{"formula": "WSSe", "sg": "P-3m1", "case": "+0.75% uniaxial strain along [11-20]", "xc": "GFN1-xTB (tight binding)", "E(ε) − E(0) [meV per atom]": 0.578, "stress along the uniaxial loading direction (positive for tension) [GPa]": 1.359}
{"formula": "TaSi3C2Ge2", "sg": "Pm, #6", "case": "-0.8% uniaxial strain parallel to [100]", "xc": "PET-OMat-S (machine-learned potential)", "E(ε) − E(0) [meV per atom]": 0.562, "stress along the uniaxial loading direction (positive for tension) [GPa]": -1.608}
{"formula": "wurtzite BP", "sg": "P63mc", "case": "+1.5% uniaxial strain along [11-20]", "xc": "MACE-MPA-0 (machine-learned potential)", "E(ε) − E(0) [meV per atom]": 2.148, "stress along the uniaxial loading direction (positive for tension) [GPa]": 3.852}
{"formula": "CdHgSeTe", "sg": "P3m1, #156", "case": "-1.5% uniaxial strain parallel to [0001]", "xc": "PBE+D3(BJ)", "E(ε) − E(0) [meV per atom]": 1.022, "stress along the uniaxial loading direction (positive for tension) [GPa]": -0.692}